First-principles data

P42/mnm MgF2(100) on Cmcm La3TaO7(001) | r2SCAN+rVV10 with HSE06 band edges | VBO (MgF2 − La3TaO7): -3.38 eV | CBO (MgF2 − La3TaO7): 1.32 eV
R-3 CaSnO3(01-12) on a F-43m AlP(110) substrate | r2SCAN+rVV10 with HSE06 band edges | VBO (CaSnO3 − AlP): -2.83 eV | CBO (CaSnO3 − AlP): -0.297 eV
P42/mmc PtS(101) on Pm-3m CsAu(110) | r2SCAN+rVV10 with HSE06 band edges | VBO (PtS − CsAu): -0.184 eV | CBO (PtS − CsAu): 0.313 eV
P21/m TiS3(001) on P2/c InNbO4(010) | r2SCAN+rVV10 with HSE06 band edges | VBO (TiS3 − InNbO4): 1.62 eV | CBO (TiS3 − InNbO4): -2.16 eV
Fm-3m K2SiF6(111) on a Fm-3m BaF2(111) substrate | r2SCAN+rVV10 with HSE06 band edges | VBO (K2SiF6 − BaF2): -1.16 eV | CBO (K2SiF6 − BaF2): 0.209 eV
I-42m Ag2ZnSnS4(001) on an Amm2 BaTiO3(100) substrate | r2SCAN+rVV10 with HSE06 band edges | VBO (Ag2ZnSnS4 − BaTiO3): 1.67 eV | CBO (Ag2ZnSnS4 − BaTiO3): -0.520 eV
C2/c PrNbO4(22-1) on a F-43m AlAs(111)B substrate, coincidence cell 2 | r2SCAN+rVV10 with HSE06 band edges (remark: 4f levels left out) | VBO (PrNbO4 − AlAs): -3.55 eV | CBO (PrNbO4 − AlAs): -0.294 eV
Pm-3m Ca3SnO(100) on an I4/mmm SrO2(001) substrate | r2SCAN+rVV10 with HSE06 band edges | VBO (Ca3SnO − SrO2): 4.18 eV | CBO (Ca3SnO − SrO2): -0.283 eV
F-43m InAs(110) on Pm-3m BaZrO3(110) | r2SCAN+rVV10 with HSE06 band edges | VBO (InAs − BaZrO3): 3.17 eV | CBO (InAs − BaZrO3): -1.21 eV
Pna2_1 BiInO3(010) on an I-42d CuInSe2(110) substrate | r2SCAN+rVV10 with HSE06 band edges | VBO (BiInO3 − CuInSe2): -1.66 eV | CBO (BiInO3 − CuInSe2): 1.44 eV
P42/mnm MnO2(110) on I-42d ZnCN2(110) | r2SCAN+rVV10 with HSE06 band edges | VBO (MnO2 − ZnCN2): -0.533 eV | CBO (MnO2 − ZnCN2): -3.68 eV
P-4m2 Si3Ge(112) [diamond structure (110)] on a Pnma La2TiO5(001) substrate | r2SCAN+rVV10 with HSE06 band edges | VBO (Si3Ge − La2TiO5): 3.28 eV | CBO (Si3Ge − La2TiO5): -0.992 eV
F-43m ScNiSb(100) on an I4/mmm Sr2TiO4(001) substrate | r2SCAN+rVV10 with HSE06 band edges | VBO (ScNiSb − Sr2TiO4): 2.82 eV | CBO (ScNiSb − Sr2TiO4): -0.359 eV
P21/c Ag2SiS3(001) on Fm-3m CaS(100) | r2SCAN+rVV10 with HSE06 band edges | VBO (Ag2SiS3 − CaS): 0.683 eV | CBO (Ag2SiS3 − CaS): -0.205 eV
Pna21 BiInO3(010) on F-43m BeS(110) | r2SCAN+rVV10 with HSE06 band edges | VBO (BiInO3 − BeS): -0.701 eV | CBO (BiInO3 − BeS): -0.941 eV
F-43m CdTe(110) on F-43m BAs(110) | r2SCAN+rVV10 with HSE06 band edges | VBO (CdTe − BAs): -0.778 eV | CBO (CdTe − BAs): -1.24 eV
I222 Ag2BaSnS4(100) on R-3m CaCN2(01-12) | r2SCAN+rVV10 with HSE06 band edges | VBO (Ag2BaSnS4 − CaCN2): 1.21 eV | CBO (Ag2BaSnS4 − CaCN2): -2.33 eV
F-43m CdSe(111)A on I222 Ag2BaSnSe4(100), fit 2 | r2SCAN+rVV10 with HSE06 band edges | VBO (CdSe − Ag2BaSnSe4): -1.19 eV | CBO (CdSe − Ag2BaSnSe4): -0.677 eV
Pnma SrZnO2(001) on a F-43m BP(111)B substrate | r2SCAN+rVV10 with HSE06 band edges | VBO (SrZnO2 − BP): -2.68 eV | CBO (SrZnO2 − BP): -0.777 eV
F-43m AlAs(110) on a P4_2/ncm AuBr(001) substrate | r2SCAN+rVV10 with HSE06 band edges | VBO (AlAs − AuBr): -0.0224 eV | CBO (AlAs − AuBr): -0.546 eV
Ia-3 AgSbF6(100) on R-3m AgInO2(01-12) | r2SCAN+rVV10 with HSE06 band edges | VBO (AgSbF6 − AgInO2): -1.57 eV | CBO (AgSbF6 − AgInO2): 0.150 eV
I4/mmm BaO2(001) on a Pm-3m SrTiO3(100) substrate | r2SCAN+rVV10 with HSE06 band edges | VBO (BaO2 − SrTiO3): 0.765 eV | CBO (BaO2 − SrTiO3): 1.29 eV
F-43m GaN(110) on a Pna2_1 CdP2(100) substrate | r2SCAN+rVV10 with HSE06 band edges | VBO (GaN − CdP2): -1.05 eV | CBO (GaN − CdP2): -0.164 eV
Fm-3m Xe(110) on an I4_1/amd HfSiO4(100) substrate | r2SCAN+rVV10 with HSE06 band edges | VBO (Xe − HfSiO4): 0.456 eV | CBO (Xe − HfSiO4): 0.135 eV
Fm-3m CaS(100) on I-42d CuInSe2(110) | r2SCAN+rVV10 with HSE06 band edges | VBO (CaS − CuInSe2): -1.32 eV | CBO (CaS − CuInSe2): 1.33 eV
Pm-3m CsCl(110) on P21/m TiS3(001) | r2SCAN+rVV10 with HSE06 band edges | VBO (CsCl − TiS3): -0.850 eV | CBO (CsCl − TiS3): 4.65 eV
P4/nmm SmSF(001) on a Fm-3m NaCl(100) substrate | r2SCAN+rVV10 with HSE06 band edges (remark: 4f levels left out) | VBO (SmSF − NaCl): 2.21 eV | CBO (SmSF − NaCl): -2.44 eV
P-3m1 Rb2PtC2(10-10) on a R-3m Sb2Te3(0001) substrate | r2SCAN+rVV10 with HSE06 band edges | VBO (Rb2PtC2 − Sb2Te3): 0.538 eV | CBO (Rb2PtC2 − Sb2Te3): 1.81 eV
Pm-3m KZnF3(100) on an I-4 Hg2GeSe4(001) substrate | r2SCAN+rVV10 with HSE06 band edges | VBO (KZnF3 − Hg2GeSe4): -1.87 eV | CBO (KZnF3 − Hg2GeSe4): 3.39 eV
F-43m TbNiSb(100) on a Fm-3m NaCl(100) substrate | r2SCAN+rVV10 with HSE06 band edges (remark: 4f levels left out) | VBO (TbNiSb − NaCl): 5.16 eV | CBO (TbNiSb − NaCl): -1.08 eV
Pmc2_1 InGaN2(100) [wurtzite (11-20)] on a Pm-3m SrTiO3(110) substrate | r2SCAN+rVV10 with HSE06 band edges | VBO (InGaN2 − SrTiO3): 1.71 eV | CBO (InGaN2 − SrTiO3): -0.0291 eV
I4_1/amd CaCrO4(101) on an I4/mmm Ba2SnO4(001) substrate | r2SCAN+rVV10 with HSE06 band edges | VBO (CaCrO4 − Ba2SnO4): -1.91 eV | CBO (CaCrO4 − Ba2SnO4): -2.78 eV